a-HfO2 (6.7 OH/nm²), reaction C3H9Si* + H2O → C3H10OSi + H* at a full inhibitor layer of hexamethyldisilazane (bound by SiMe3(NHSiMe3) + H* → SiC3H9* + SiC3H11N; 2.5 per nm²), 1.19 nm² surface unit cell
functional: r2SCAN+rVV10
remark: one patch of a glass that a learned potential made
atoms-in-molecules (AIM) charge of the reacting Si atom at the transition state: 3.04 e
atoms-in-molecules (AIM) charge of the reacting H atom at the transition state: 0.63 e

bare Ge(100), with buckled dimers (p(2×2)), reaction SiMe3(NMe2) → SiMe3* + NMe2* (dissociative adsorption), 1.28 nm² cell
functional: r2SCAN+rVV10
remark: this method missed its lab check on barriers
Ea from the adsorbed state: 1.30 eV
ΔE‡ measured from the infinitely separated reactants: -0.15 eV
activation energy for the back reaction: 1.30 eV
energetic span of the reaction path (largest rise from any state to a later one): 1.30 eV

bare molybdenum(110), reaction MoO2Cl2 → MoO2Cl* + Cl* at a full inhibitor layer of pyrrole (bound by pyrrole → C4H4N* + ½ H2; 4.6 per nm²), less one molecule per cell,, 1.54 nm² surface unit cell
functional: optB88-vdW//r2SCAN+rVV10
remark: not checked against measurements; the inhibitors move aside, over an unknown barrier
adsorbed-product state energy with respect to the isolated reactants: -2.12 eV

bare (-111)-oriented monoclinic ZrO2 surface, ordered monolayer of the thiol C6H6S (R-SH → RS* + H*, R = phenyl, H* on a surface anion), surface density 4.51 molecules per nm², 2 in each cell
functional: r2SCAN+rVV10 on rev-vdW-DF2 geometries
remark: this kind of calculation missed its lab check; such changes were mostly too negative; protons moved, so the layer isn't quite the equation's product
ΔΦ (vacuum level shift, no band bending): -0.99 eV

amorphous InGaZnO4 with a low mass density of 5.53 g cm⁻³, Ga atom (bonded to 4 O at 1.82 to 1.93 Å), undefected host, quenched structure no. 8
functional: r2SCAN
remark: such values missed their lab check; a learned potential made the glass; the sign means little, as η is near 1
⁷¹Ga quadrupole coupling C_Q (eQV_zz/h): 22.5 MHz
asymmetry parameter of the nuclear quadrupole interaction: 0.97

reaction MoO2FCl(g) + e⁻ → MoO2F⁻(g) + Cl(g)
functional: CCSD(T)//ωB97X-D3(BJ)
remark: not checked against measurements; some of this molecule's thresholds have a large triples correction
thermodynamic threshold energy at 0 K: 1.93 eV

amorphous InZnO_x (In/Zn = 1/3), O atom (neighbours Zn at 1.96 Å (which has 4 O), Zn at 2.01 Å (4 O), Zn at 2.12 Å (5 O), In at 2.21 Å (6 O); H at 2.19 Å; 2.19 Å from the defect) at interstitial H (charge 0; as H on metal; nearest metals Zn at 1.9 Å, Zn at 2.2 Å, Zn at 2.7 Å, Zn at 2.7 Å and Zn at 2.9 Å)
functional: HSE06 on r2SCAN geometries
remark: a learned potential made the glass; this form is never the stable one in HSE06
isotropic component of the ¹⁷O hyperfine tensor: -62.0 MHz
smallest-magnitude principal component of the oxygen-17 hyperfine interaction: -36.0 MHz
¹⁷O hyperfine coupling Ayy (intermediate-magnitude principal value): -36.0 MHz
largest-magnitude principal value of the ¹⁷O hyperfine tensor: -112 MHz

gas-phase reaction HfCl3(NiPr2) → HfHCl3 + iPrN=CMe2
functional: ωB97M-V//PBE0-D3(BJ)
remark: not checked against measurements
ΔH_rxn at 298 K: 210.3 kJ mol⁻¹
ΔG_rxn at 298 K and 1 bar: 152 kJ mol⁻¹
ΔG_rxn at 500 K and 1 bar: 110 kJ mol⁻¹
ΔG_rxn at 700 K and 1 bar: 69 kJ mol⁻¹

gas-phase dissociation SiCpCl3⁻ → SiCl3⁻ + Cp
functional: ωB97M-V//ωB97X-D3(BJ)
remark: not checked against measurements
energy of dissociation at 0 K: 0.60 eV

reaction Ti(CH3NCH2)(N(CH3)2)3* → Ti(N(CH3)2)3* + CH3NCH2* on Si-terminated C49-TiSi2(021) (axes a < c < b)
functional: harmonic transition-state theory on r2SCAN+rVV10//rev-vdW-DF2
remark: the same calculation in rev-vdW-DF2 missed its lab check on barriers; the saddle has no imaginary mode on a rigid slab; the barrier may be too low, as DFT didn't follow the whole path
log10(kf/s⁻¹) at 200 °C: -1.7
log10(kf/s⁻¹) at 300 °C: 0.8
log10(kf/s⁻¹) at 400 °C: 2.6
log10(k_rev/s⁻¹) at 300 °C, per site at unit coverages: -0.9

MoFCl2⁺ formation from gaseous MoF2Cl2⁺ by neutral loss of F
functional: ωB97M-V//ωB97X-D3(BJ)
remark: not checked against measurements
energy of dissociation at 0 K: 4.54 eV

antiparallel bilayer of boron phosphide on MoS2 sliding from AbA Ba to AbA Cb stacking, stacking notation starts at the bottom, capitals mark anions, common in-plane lattice imposed on the layers
functional: HSE06-D3(BJ) on r2SCAN+rVV10 geometries
remark: not checked against measurements
change in the potential step ΔV = V(vacuum above) − V(vacuum below): 126.8 mV
out-of-plane 2D switchable polarisation (magnitude of ΔPz/2): 0.562 pC/m

Hf(NMe2)4 adsorbed on Si0.5Ge0.5(100)-(2×1), with one H on each dimer atom, intact molecule, surface coverage 0.82 nm^-2
functional: HSE06-D3//r2SCAN+rVV10
remark: not checked against measurements; one random arrangement of the alloy
adsorption energy, negative when adsorption is favourable: -0.83 eV

In-Ga-Zn oxide (amorphous, 2:1:2 metal atomic ratio), O atom (of a hydroxyl; neighbours In at 2.08 Å (which has 4 O), In at 2.15 Å (6 O); H at 0.985 Å; 0.98 Å from the defect) at interstitial H (charge +1; as a hydroxyl; nearest metals Ga at 2.4 Å, In at 2.4 Å, In at 2.7 Å, Zn at 2.8 Å and Zn at 3.0 Å)
functional: r2SCAN with half a core hole
remark: such values missed their lab check; a learned potential made the glass
shift in the O K-edge absorption threshold with respect to the same atom without the defect: 2.43 eV
O K-edge XANES centroid shift (same atom, with defect minus without): 1.48 eV

bare Ru(0001), full inhibitor layer of phenol (bound by phenol → C6H5O* + ½ H2), 1.57 nm² cell, 2.5 molecules per nm²
functional: RPBE//r2SCAN+rVV10
remark: r2SCAN+rVV10 missed its lab check on layers' densities and losses
average ΔE of reaction per molecule: -0.34 eV
reaction energy of re-inserting the least stable molecule into the layer: 0.41 eV

entrance-channel complex for gas-phase formation of WO(SiCl2F)F3 from WOF4 and SiCl2 by insertion, in the singlet electronic state
functional: PBE0-D3(BJ)//ωB97X-D3(BJ)
remark: not checked against measurements
H(298 K) − ΣH(free reactants, 298 K): -35.2 kJ mol⁻¹

gaseous RuCl(OH)⁺, quartet, cation of: chloro(hydroxo)ruthenium
functional: r2SCAN-D4//ωB97X-D3(BJ)
remark: the doublet is spin-contaminated, so the true gap may differ much
electronic spin-state splitting E_doublet − E_quartet: 0.44 eV

gas-phase dissociative electron attachment e⁻ + Ir(MeCp)(cod) → Ir(MeCp)⁻ + cod, cod: 1,5-cyclooctadiene
functional: ωB97M-V//ωB97X-D3(BJ)
remark: not checked against measurements
thermodynamic threshold energy at 0 K: 4.14 eV

TiN (100), bare, reaction Mo(NtBu)2(NMe2)2 → Mo(NtBu)2(NMe2)* + NMe2* (Mo(NtBu)2(NMe2)2 = bis(tert-butylimido)bis(dimethylamido)molybdenum) at a full inhibitor layer of 3-hexyne (bound by hexyne → C6H9* + ½ H2; 2.8 per nm²), surface cell area 1.78 nm², p = 10 Pa
functional: transition-state theory on r2SCAN+rVV10
remark: not checked against measurements; a product has no bond to the surface, and might desorb; an unconfirmed saddle; its electronic state is in doubt; other bonds change too; the inhibitors move aside, over an unknown barrier; the product can fall back, so it assumes a further step that takes 1 s; with estimated vibrations
log10 of the site-normalized net reaction rate in s⁻¹ at 150 °C, with competing channels neglected: -24.5
log10 of the site-normalized net reaction rate in s⁻¹ at 250 °C, with competing channels neglected: -22.2
log10 of the site-normalized net reaction rate in s⁻¹ at 350 °C, with competing channels neglected: -21.7

the reaction MoOBr* → MoO* + Br* on Si-terminated hexagonal MoSi2(10-11)
functional: rev-vdW-DF2
remark: this method puts whole depositions too far uphill; the surface itself rearranges
ΔE_rxn (species adsorbed separately): 0.31 eV

the gas-phase dissociative ionization e⁻ + Hthd → (CH3)3CC(OH)CHCO⁺ + tBu + 2 e⁻, parent molecule: 2,2,6,6-tetramethyl-3,5-heptanedione (enol)
functional: ωB97M-V//ωB97X-D3(BJ)
thermodynamic threshold energy at 0 K: 9.54 eV

Heusler Ni2ScAl
functional: TASK
remark: not checked against measurements
areal ballistic conductance for transport normal to the (001) plane: 0.697 ×10¹⁵ S/m²
areal ballistic conductance for transport normal to the (110) plane: 0.835 ×10¹⁵ S/m²
areal ballistic conductance for transport normal to the (111) plane: 0.923 ×10¹⁵ S/m²
average Sharvin conductance per unit area over all plane orientations: 0.833 ×10¹⁵ S/m²

a-Al2O3 (7.2 OH/nm²), Mo(CO)6 adsorbed on a full inhibitor layer of ethanol (bound by EtOH + OH* → C2H5O* + H2O; 5.4 per nm²), less one molecule per cell,, surface cell area 1.11 nm², p = 10 Pa
functional: transition-state theory on HSE06-D3(BJ)//r2SCAN+rVV10
remark: not checked against measurements; one patch of a glass that a learned potential made; the slab has a lower form; with estimated vibrations
log10 of the equilibrium fractional coverage by the intact molecule at 250 °C, ignoring reactions: -6.4

ZnTe, Zr on the Zn site (Zr_Zn)
functional: DD-RSH-CAM
zero-phonon line (ZPL) for hole capture at q = 0: 1.45 eV
reorganisation energy λ for hole capture by a centre of charge 0: 0.23 eV
photoluminescence peak energy for radiative recombination of a valence-band hole with the defect in charge state 0: 1.22 eV
luminescence band width at 300 K for capture of a hole by the defect with charge 0: 0.26 eV

the reaction BHF* → BH* + F* on Ir(111)
functional: r2SCAN+rVV10//rev-vdW-DF2
remark: not checked against measurements
ΔE_rxn (species adsorbed separately): 0.39 eV

Ge-doped 4H-SiC (P6₃mc, 0.781% of C sites substituted, 3.8×10²⁰ cm⁻³), periodic array of neutral dopants, site beside 4 Si (quasi-cubic), at the undoped r2SCAN lattice, site symmetry 3m
functional: r2SCAN
remark: not checked against measurements; another form is close in energy, and other methods may prefer it
c-axis strain εc for an unconstrained cell: 0.216 %
strain ⊥ c expected on cell optimisation: 0.208 %
ratio of linear lattice strain to dopant concentration, ε/N: 5.57 Å3
computed band gap change due to dopant-induced lattice strain alone: 0.000 eV

the gas-phase reaction GaMeCl2 → GaCl2 + Me
functional: a collision-limit estimate on ωB97M-V//PBE0-D3(BJ)
remark: not checked against measurements
log10 of the upper limit to the high-pressure-limit rate constant (s⁻¹) at 200 °C: -17.0
log10 of the upper limit to the high-pressure-limit rate constant (s⁻¹) at 300 °C: -10.9
log10 of the upper limit to the high-pressure-limit rate constant (s⁻¹) at 400 °C: -6.7

Al/Ir-terminated IrAl(110) with N at the transition state for inward diffusion, between the most favorable on-surface site and the most favorable site in the first 2.15 Å below the surface, 2.0 N atoms/nm²
functional: rev-vdW-DF2
N local-mode frequency, lower of two normal to the migration path, host frozen: 506 cm⁻¹
frozen-host vibration frequency of the nitrogen atom for the harder of its two modes transverse to the path: 663 cm⁻¹

amorphous HfO2 between TiN(001) electrodes with 5.2 more O per nm², O atom (bonded to 5 Ti at 2.05 to 2.23 Å; 0.1 Å from the defect's centre; in the electrode's outer plane) at an N vacancy (in the electrode's outer plane) in a stack
functional: r2SCAN ΔSCF
remark: atoms' shifts narrowly missed their lab check; one small model of the interface; the stack has a lower, rebuilt form; atoms move off their sites
O 1s CLS vs. the same atom with the defect absent: 1.11 eV

4H-SiC [P6_3mc], F–vacancy complex (F_i–V_Si), 4H polytype, charge 0, spin 3/2, on the hexagonal site of Si, about Cs symmetry, nucleus: Si with 4 C at 1.84 to 1.89 Å, 1.84 Å from the atom with the most spin, mean of 5 alike
functional: DD-PBE0 on HSE06 geometries
remark: a state with opposed spins is lower; not HSE06's ground state; the isotropic part lacks core polarization
²⁹Si Fermi contact term: 10.5 MHz
anisotropic ²⁹Si hyperfine constant b (A∥ = a + 2b): 0.12 MHz

a free-standing (111) film of 5 cation layers cut from monoclinic (P21/c) Hf0.5Zr0.5O2, Hf and Zr in alternate planes, with 4 × (O replaced by NH) on each face per 49 Å² cell
functional: r2SCAN+rVV10
remark: the same calculation in HSE06 missed its lab check; sensitive to the arrangement of H; the k-mesh can miss a band edge
depth of the bulk valence band maximum below the higher of the two surface vacuum levels: 5.66 eV
E_vac − E_VBM(bulk) on the side with the lower vacuum level: 5.63 eV

gas-phase reaction SnH3(NMe2) → SnH2(NMe2) + H
functional: a collision-limit estimate on ωB97M(2)//PBE0-D3(BJ)
remark: not checked against measurements
log10 of the upper limit to the high-pressure-limit rate constant (s⁻¹) at 200 °C: -16.4
log10 of the upper limit to the high-pressure-limit rate constant (s⁻¹) at 300 °C: -10.6
log10 of the upper limit to the high-pressure-limit rate constant (s⁻¹) at 400 °C: -6.5